rev-vdW-DF2 gives adsorbed CH$_3$CHCH$_2$ on Si–Ti-terminated C54-TiSi$_2$(131) (lattice constants ordered a < b < c) a ΔZPVE on adsorption of 0.04 eV, a net QTAIM charge on the adsorbate of -1.27 e, a work function change upon adsorption at one adsorbate per 1.11 nm² of -0.32 eV and a largest harmonic frequency of the adsorbed species of 2995 cm-1.
rev-vdW-DF2 predicts that CH$_3$I on Si-terminated Mo$_5$Si$_3$(110) has a ΔZPVE on adsorption of 0.01 eV, a net QTAIM charge on the adsorbate of 0.08 e, a work function change upon adsorption at one adsorbate per 1.01 nm² of -0.92 eV and a largest harmonic frequency of the adsorbed species of 3100 cm-1.
rev-vdW-DF2 gives AlH$_2$F on Al-terminated Ni$_2$Al$_3$(10$\bar{1}$1) a ΔZPVE on adsorption of 0.04 eV, a net QTAIM charge on the adsorbate of -1.27 e, a work function change upon adsorption at one adsorbate per 1.21 nm² of 0.38 eV and a largest harmonic frequency of the adsorbed species of 1854 cm-1.
rev-vdW-DF2 predicts that Al(N(CH$_3$)$_2$)2(Me-amd)/RuAl(110) (Al/Ru-terminated) (Me-amd: N,N'-dimethylacetamidinate) has a ΔZPVE on adsorption of 0.02 eV, a net QTAIM charge on the adsorbate of 0.14 e, a work function change upon adsorption at one adsorbate per 1.77 nm² of -1.21 eV and a largest harmonic frequency of the adsorbed species of 3074 cm-1.
rev-vdW-DF2 predicts that IrF$_4$(ads) on Ir(100) has a ΔZPVE on adsorption of -0.01 eV, a net QTAIM charge on the adsorbate of -1.10 e, a work function change upon adsorption at one adsorbate per 1.19 nm² of 0.13 eV and a largest harmonic frequency of the adsorbed species of 468 cm-1.
rev-vdW-DF2 gives Al(N(CH$_3$)$_2$)2Cl adsorbed on Al-terminated D0₂₃-ZrAl$_3$(110) a ΔZPVE on adsorption of 0.05 eV, a net QTAIM charge on the adsorbate of -1.06 e, a work function change upon adsorption at one adsorbate per 1.47 nm² of -0.34 eV and a largest harmonic frequency of the adsorbed species of 3012 cm-1.
rev-vdW-DF2 gives HN(CH3)2 adsorbed on Pt(111) a ΔZPVE on adsorption of 0.08 eV, a net QTAIM charge on the adsorbate of 0.29 e, a work function change upon adsorption at one adsorbate per 1.29 nm² of -1.08 eV and a largest harmonic frequency of the adsorbed species of 3304 cm-1.
rev-vdW-DF2 predicts that Al(acac)I2 adsorbed on Al/Cu-terminated η2-CuAl(001) (axes b < c < a) (acac: acetylacetonate) (remark: some starts fell apart, so it may be short-lived) has a ΔZPVE on adsorption of -0.03 eV, a net QTAIM charge on the adsorbate of -1.69 e, a work function change upon adsorption at one adsorbate per 1.48 nm² of 0.02 eV and a largest harmonic frequency of the adsorbed species of 3057 cm-1.
rev-vdW-DF2 predicts that AlH(CH$_3$)Cl on the θ-CuAl$_2$(101) surface terminated by Al and Cu has a ΔZPVE on adsorption of 0.04 eV, a net QTAIM charge on the adsorbate of -0.36 e, a work function change upon adsorption at one adsorbate per 1.41 nm² of -0.01 eV and a largest harmonic frequency of the adsorbed species of 3020 cm-1.
rev-vdW-DF2 predicts that CH$_3$NC(CH$_3$)NCH$_2$* on NiSi(010) (Ni/Si termination, cell with b < a < c) has a ΔZPVE on adsorption of 0.1 eV, a net QTAIM charge on the adsorbate of -1.49 e, a work function change upon adsorption at one adsorbate per 1.16 nm² of -1.27 eV and a largest harmonic frequency of the adsorbed species of 3069 cm-1.
rev-vdW-DF2 gives Rh(acac)(CO)$_2$ adsorbed on the Rh(100) surface (acac: acetylacetonate) a ΔZPVE on adsorption of -0.1 eV, a net QTAIM charge on the adsorbate of -0.79 e, a work function change upon adsorption at one adsorbate per 1.82 nm² of -0.25 eV and a largest harmonic frequency of the adsorbed species of 3065 cm-1.